Calculated properties

optB88-vdW predicts that Sc6AlGaO in P4/nmm (remark: doubtful: it includes the strain energy of another functional's geometry) has a formation energy of -1.02 eV per atom.
HSE06 predicts that orthorhombic ordered CaIn3Si0.5Ge0.5 in Amm2 (remark: doubtful: it includes the strain energy of another functional's geometry) has a formation energy of -0.13 eV per atom.
MACE-MPA-0 (machine-learned potential) gives orthorhombic MoCr3 intermetallic in Cmcm a formation energy of 0.07 eV per atom.
optB88-vdW gives monoclinic tin molybdenum sulfide (SnMoS4) in P2/m a lowest optical phonon at the zone centre (negative if imaginary) of -69.17 cm⁻¹.
r2SCAN gives Ca2Ir3Si in R-3m a lattice constant a of 5.503 Å, a lattice constant c of 11.86 Å, a density of 10.97 g/cm³ and a mean distance to the nearest neighbour of 2.670 Å.
r2SCAN predicts that cubic Sc2RuPt intermetallic in Fm-3m has a volume of 16.9 Å³ per atom.
PBEsol gives SnSi4 in I-4m2 (+2% biaxial strain in the (001) plane) (remark: doubtful: the gap is so narrow that the bands may be crossed or inverted) a calculated band gap of 0.03 eV.
r2SCAN predicts that hexagonal hafnium tin carbide (Hf4SnC3) in P6_3/mmc has a formation energy of -1.05 eV per atom.
HSE06 predicts that monoclinic calcium cadmium vanadium oxide (CaCdV2O7) in C2 has a formation energy of -2.46 eV per atom.
rev-vdW-DF2 gives monoclinic BClBrI in P2_1/m (+1% biaxial strain in (010), no Poisson relaxation) a calculated band gap of 3.16 eV.
r2SCAN gives monoclinic manganese titanium sulfide (Mn2TiS4) in Cm ((001) in-plane biaxial strain of +1.6%) a lattice constant a of 13.38 Å, a lattice constant b of 3.595 Å, a lattice constant c of 6.242 Å, a density of 3.576 g/cm³, a mean distance to the nearest neighbour of 2.452 Å and a shortest distance from S to its first shell of neighbours of 2.413 Å.
rev-vdW-DF2 gives hexagonal InBi intermetallic in P-6m2 (-1% strain applied along the [0001] axis) a calculated band gap of 0.00 eV.